- zinc-blende-type AlN alloyed with Zr, with cation-site fractions of 12.5% Zr and 4.17% compensating vacancies, stress-free, one quasi-random Al40Zr6N48 cell: GGA-PBEsol (remark: the same calculation in HSE06 missed its lab check) calculated electronic band gap (counting any defect levels) 1.63 eV
- amorphous Ta2O5 with 4.7 OH per nm², carrying the product of O-H* + Ru(dmbd)(CO)3 → O-Ru(CO)3(dmbd·H)*, reaction Ru(CO)3(dmbd·H)* + H2 → RuH(CO)3(dmbd·H)* + H* (with that H on an atom that held the fragment), 1.27 nm² cell, gas at 10 Pa: transition-state theory on ωB97M-V//r²SCAN+rVV10 (remark: not checked against measurements; a by-product's leaving isn't counted; a product has no bond to the surface, and might desorb; one patch of a glass that a learned potential made; other bonds change too; the precursor's own reaction is doubtful; the product can fall back, so it assumes a further step that takes 1 s; the saddle may be that of another motion; the slab has a lower form; with estimated vibrations) log10 of the site-normalized net reaction rate in s⁻¹ at 150 °C, with competing channels neglected -9.9, log10 of the site-normalized net reaction rate in s⁻¹ at 250 °C, with competing channels neglected -10.1, log10 of the site-normalized net reaction rate in s⁻¹ at 350 °C, with competing channels neglected -10.3, log10 of the site-normalized net reaction rate in s⁻¹ at 450 °C, with competing channels neglected -10.4
- amorphous Al2O3/amorphous InGaZnO4 heterostructure, O vacancy with added N (charge -1; 2.6 Å into the amorphous Al2O3 from the interface; nearest its centre are N at 0.0 Å, Al at 1.8 Å and Al at 1.9 Å) in a stack: PBEsol on HSE06 geometries (remark: atoms' shifts narrowly missed their lab check; one small model of the interface; includes a wider rearrangement of the stack) defect-induced Al 2p core-level binding-energy shift without final-state effects, for an individual atom 1.8 Å from the defect centre -0.48 eV, defect-induced Al 2p core-level binding-energy shift without final-state effects, for an individual atom 1.9 Å from the defect centre -0.15 eV, defect-induced Al 2p core-level binding-energy shift without final-state effects, for an individual atom 2.0 Å from the defect centre -0.08 eV, defect-induced In 3d core-level binding-energy shift without final-state effects, for an individual atom 2.2 Å from the defect centre 0.30 eV, defect-induced chemical shift of the oxygen 1s binding energy (initial state, one atom, lower-valued of 2 environments at 2.6 Å from the defect centre) 0.00 eV, defect-induced ΔEB(O 1s) (initial state, one atom 2.6 Å from the defect center, higher of 2 distinct values there) 0.50 eV
- SrAg2Si2 [I4/mmm]: GGA-PBEsol (remark: not checked against measurements) square of the intraband plasma energy along the a axis 25.4 eV², ħ²ω_p² (Drude, E ∥ c) 35.3 eV²
- a-SiO2 (4.1 OH/nm²), reaction O-[C3H9Si]* + WF6 → O-WF5* + [C3H9Si]F at a full inhibitor layer of (dimethylamino)trimethylsilane (bound by SiMe3(NMe2) + H* → SiC3H9* + C2H7N; 2.8 per nm²), 1.45 nm² cell: ωB97M-V//r²SCAN+rVV10 (remark: not checked against measurements; one patch of a glass that a learned potential made; the slab has a lower form) apparent barrier (transition state vs. separated reactants) 1.14 eV, ΔE‡ (from the adsorbed state) 1.48 eV, reaction energy with the products still adsorbed, referenced to the separated reactants -0.38 eV, net reaction energy with reactants and products at infinite separation -0.29 eV
- Si, H_i–Ag_Si, net spin 2 μB at charge 0 and 1 μB at charge -1: DD-r²SCAN (remark: the spin is unsure; from an extrapolated curve; such barriers missed their lab check, and real ones can be far lower) classical electron capture barrier at charge 0 from the configuration coordinate diagram 0.19 eV, classical hole-capture energy barrier from the crossing of the configuration-coordinate curves, initial charge -1 0.93 eV
- Ru [P6_3/mmc, No. 194], open [1-100] step on the (0001) surface, unreconstructed, one layer high, from the vicinal (11-26) surface with terraces 4.0 Å wide, mean of two alternating steps: r²SCAN+rVV10 on rescaled PBEsol geometries (remark: run without spin, though a magnetic state lies lower; such dipoles came out smaller than the few measured ones) dipole moment per step-edge period μ_step (positive for a work function decrease) 0.364 D
- Li2AgSn [F-43m]: r²SCAN + Boltzmann transport with electron-phonon scattering (remark: this method missed its lab check) ρph(295 K) 8.99 μΩ-cm, electron mean free path at 295 K, ρλ/ρph 13.5 nm
- gas-phase silylation Co(tmeda)Cl2 + Si2H6 → Co(tmeda)(SiH3)Cl + SiH3Cl, tmeda: tetramethylethylenediamine: ωB97X-D3(BJ) activation entropy at 298 K and 1 bar (from separated reactants, quartet path) -190.1 J/(mol K), zero-point contribution to the activation enthalpy (from separated reactants, quartet path) 7.8 kJ/mol
- amorphous phase of ZrO2, one H2O molecule, at one cell's lowest site, centred 1.95 Å from the nearest atom of the undisturbed glass, closest contact H to O 1.36 Å: rev-vdW-DF2 on r²SCAN+rVV10 geometries (remark: not checked against measurements; a learned potential made the glass; bonds of the glass change; for the intact gas, which may also react with the glass) gas insertion energy E_ins (w.r.t. the free gas, negative for binding) -0.10 eV
- GaN(0001) surface precovered with 3/4 ML OH and 1/4 ML H2O atop Ga, with 1.0 HCl per nm² then adsorbed, 1.05 nm² cell: r²SCAN+rVV10 (remark: the polar slab has an unscreened field; the starting surface has a lower form) mean net atomic charge (Bader) before modification, surface Ga that gains 1 added Cl neighbours 1.74 e, post-modification mean Bader charge of surface Ga bound to 1 added Cl 1.66 e, average backbond length to N before the modification for surface Ga bound to 1 of the added Cl (intact backbonds only) 1.945 Å, mean Ga–N back-bond length after modification, intact back bonds of surface Ga bonded to 1 added Cl 1.940 Å
- gaseous Rh(Me-amd), name: (N,N'-dimethylacetamidinato)rhodium: ωB97M-V without VV10//ωB97X-D3(BJ) (remark: not checked against measurements; a ground state's spin is unsure) isotropic static electronic polarizability 15.4 Å^3
- ZrO2:Lu (6.25 cat%) in the monoclinic P21/c phase with compensating V_O on 1.56% of sites, clamped to the polar phase's (001) plane at +2% biaxial strain, in its own lowest orientation, one quasi-random Zr30Lu2O63 cell: HSE06 on r²SCAN+rVV10 geometries (remark: not checked against measurements) calculated electronic band gap (counting any defect levels) 5.01 eV
- clean Mo(110), Mo(C6H6)2 adsorbed on a full inhibitor layer of bis(dimethylamino)dimethylsilane (bound by SiMe2(NMe2)2 → SiC6H17N2* + ½ H2; 2.0 per nm²), less one molecule per cell,, 1.54 nm² cell, gas at 10 Pa: transition-state theory on optB88-vdW//r²SCAN+rVV10 (remark: not checked against measurements; a structure isn't fully relaxed; its electronic state is in doubt; the inhibitors move aside, over an unknown barrier; with estimated vibrations) log10(θ) at adsorption-desorption equilibrium for the intact molecule, 250 °C, reactions ignored 0.0
- Al(iPr-amd)(CH3)2 adsorbed on Al-terminated θ-CuAl2(001), iPr-amd: N,N'-diisopropylacetamidinate: detailed balance with unit sticking on optB88-vdW//rev-vdW-DF2 (remark: the same calculation in rev-vdW-DF2 missed its lab check on binding energies) log10(k_des/s⁻¹) at 200 °C 9.9, log10(k_des/s⁻¹) at 300 °C 12.0, log10(k_des/s⁻¹) at 400 °C 13.5
- amorphous HfO2, one Kr atom: rev-vdW-DF2 on r²SCAN+rVV10 geometries (remark: not checked against measurements; a learned potential made the glass; in some cells the gas only turns or shifts at the saddle, or the barrier is only a lower bound for its path, or a lower path may be missing, or one of the path's saddles is unconfirmed, so the barrier may be too low) median activation energy of permeability for 5 model cells (peak of the lowest-barrier path across the glass, gas-phase reference) 6.41 eV, activation energy for diffusion, from the most stable site to the top of the easiest path through the glass (median of 5 cells) 4.05 eV
- the reaction PF3* → PF2* + F* on Al-terminated RuAl(100): harmonic transition-state theory on optB88-vdW//rev-vdW-DF2 (remark: the same calculation in rev-vdW-DF2 missed its lab check on barriers; the saddle has no imaginary mode on a rigid slab) log10 of the reverse rate constant in s⁻¹ at 300 °C, per site at unit coverages 8.5, log10 of the reactive uptake coefficient per gas-surface collision at T = 300 °C 0.0
- gas-phase reaction e + Mn(OAc) → Mn⁺ + OAc + 2e: B2GP-PLYP-D3(BJ)//ωB97X-D3(BJ) (remark: not checked against measurements) thermochemical threshold at 0 K 10.99 eV
- complex of AlF2I with AlFI2 formed when AlF3 and AlI3 exchange ligands in the gas phase, singlet: ωB97X-D3(BJ) Al-F internuclear distance for the bond broken in going from reactants to products 1.81 Å, Al–F Mayer BO (bond cleaved in the reaction) 0.62, Al-I internuclear distance for the bond broken in going from reactants to products 4.47 Å, Al–I Mayer BO (bond cleaved in the reaction) 0.02, Al-I bond distance (bond that forms during the reaction) 2.42 Å, Al–I Mayer BO (bond made in the reaction) 1.27
- amorphous In-Ga-Zn oxide (In:Ga:Zn = 1:2:1), Ga atom (bonded to 4 O at 1.83 to 1.87 Å), defect-free, quenched sample 1: r²SCAN (remark: such values missed their lab check; a learned potential made the glass) NQCC C_Q for Ga-71 8.2 MHz, electric field gradient asymmetry parameter 0.87
- isolated La adatom on C15-type Al2La(331) with La termination, ideal cut, lowest-energy termination: r²SCAN (remark: this method missed its lab check on pure metals' adatoms; its lowest form is La on Al's site plus Al adatom; uses lower magnetic states in which it wasn't relaxed; this ideal face wouldn't be stable in equilibrium) migration barrier along [-110] 0.86 eV, effective diffusion barrier along [-110], formation energy plus migration barrier, stoichiometric crystal at 300 °C 1.13 eV, saddle-point energy for hopping along [-110], referenced to the unreconstructed defect 0.85 eV
- Rh [Fm-3m, No. 225], free-standing (111) nanofilm (thickness 0.66 nm), 3 atomic layers: r²SCAN (remark: this method missed its lab check on elements' work functions) electron work function 5.02 eV
- interfacial Ni in the Mo(110)/Ti-TiN(111) coincidence interface (Ti-terminated TiN), one solute atom per 0.98 nm², matched at 14:13 surface cells, rotated by 0.8°, TiN strained by 0.2% and -2.7%: GGA-PBEsol (remark: not checked against measurements; an idealized interface, with no sites tried inside the TiN) energy change on moving the solute from a substitutional site in bulk Mo to the most stable segregation site -0.42 eV
- layered hexagonal (held flat) AlN with La on 8.33% of the cation sites, clamped to the wurtzite phase's (0001) plane at -3% biaxial strain, one quasi-random Al44La4N48 cell: GGA-PBEsol (remark: not checked against measurements) energy relative to the wz film 560.3 meV per formula unit
- OSG (SiCOH) with one methyl group per three Si atoms (modeled as Si30C10O55H30), one H2 molecule, at one cell's lowest site, centred 2.97 Å from the nearest atom of the undisturbed glass, closest contact H to O 2.78 Å, at rest: r²SCAN+rVV10 (remark: the glass is a bond-switching model) highest harmonic frequency from the guest-only partial Hessian 4360 cm-1, 2nd highest harmonic frequency from the guest-only partial Hessian 230 cm-1, 3rd highest harmonic frequency of the guest (host atoms fixed) 190 cm-1, guest harm. vib. freq. (4th highest, glass fixed) 170 cm-1, guest harm. vib. freq. (5th highest, glass fixed) 130 cm-1
- amorphous In-Ga-Zn oxide (In:Ga:Zn = 2:1:3), O atom (bonded to 2 In and 2 Zn; 2.95 Å from the defect) at an O vacancy holding one H (charge -1; as H on metal; the missing O was bonded to 2 In and 1 Zn; nearest metals Zn at 1.8 Å, In at 2.1 Å, In at 2.3 Å, In at 3.3 Å and In at 3.4 Å): r²SCAN (remark: not checked against measurements; a learned potential made the glass; metals trap two of the electrons, and in HSE06 such forms are almost never as stable as charge +1; includes a lasting rearrangement of the glass; without the cell's charged background, about 0.2 eV higher per unit of positive charge; with the core hole its sign may differ) initial-state O 1s core-level shift (CLS) from the mean O binding energy in the defect-free film -0.10 eV, defect-induced initial-state shift in the O 1s binding energy of the same atom 0.13 eV
- hydroxylated α-Al2O3 (0001) facet with bridge-bonded OH at a surface concentration of 15.3/nm², surface O atom (bonded to 2 Al, and to Mg of the adsorbate; level with the adsorbate-free surface's top heavy atom) beside the adsorbed product of the step O-H* + MgCp2 → O-Mg(C5H5)* + CpH, coverage 0.73 per nm²: PBEsol ΔSCF on r²SCAN+rVV10 geometries (remark: its lab check passed, but had no case like this; the product may have lower forms) O 1s core-level binding energy (CLBE, from the surface's pre-adsorption vacuum level, aligned to one measured peak) 533.19 eV, EB(O 1s) − EB(substrate O 1s) -1.15 eV
- reaction Ir(C2H4)(Cp)* → Ir(Cp)* + C2H4* on Ir(111): rev-vdW-DF2 (remark: this method puts whole depositions too far uphill) reaction energy E_rxn, non-interacting separate adsorbates -0.29 eV
- added oxygen atom in amorphous Ti42Si8N50, mean over cells: r²SCAN on a learned potential's geometries (remark: a learned potential made the glass; too high, as those sites weren't relaxed in DFT) median energy of its other sites above the most stable 3.67 eV
- the gas-phase dissociative ionization e⁻ + Pt(O2CH) → Pt⁺ + O2CH + 2 e⁻: CCSD(T)//ωB97X-D3(BJ) (remark: not checked against measurements; includes a large, rough spin-orbit shift) thermochemical threshold at 0 K 12.04 eV
- the gas-phase ligand exchange ZnCl2 + Al(CH3)3 → Zn(CH3)Cl + Al(CH3)2Cl: ωB97X-D3(BJ) Zn–C internuclear separation for the new bond in the first-listed product 1.93 Å, first-product Mayer bond order for the newly created Zn–C bond 1.08, Hirshfeld charge of Zn in the first product 0.51 e, Al–Cl internuclear separation for the new bond in the second-listed product 2.11 Å, Al-Cl Mayer BO (bond formed, product 2) 1.14, q(Al) (Hirshfeld, second product) 0.58 e
- the gas-phase reaction BiH2(tBu) → BiH + isobutane: PBE0-D3(BJ) transition-state imaginary wavenumber (magnitude) 1139 cm-1, RTS(Bi-H) for bond breaking 1.801 Å, RTS(Bi-C) for bond breaking 2.613 Å, interatomic distance between carbon and hydrogen in the transition state, for the bond that forms 1.582 Å